Computed values

| Compound | Symmetry | Functional | Result |
|---|---|---|---|
| KAcTe4 | P4/nbm, No. 125 | r2SCAN+rVV10 | E_hull 10 meV/atom; atomization energy per atom 3.66 eV atom⁻¹; calculated density 5.79 g/cm^3; E_form (SOC) -1.185 eV atom⁻¹ |
| RbBaMnO4 | Pnma | r2SCAN+U | hole effective mass along b 3.2 m0; a-axis hole effective mass 5.8 m0; hole eff. mass (c direction) 6.2 m0 |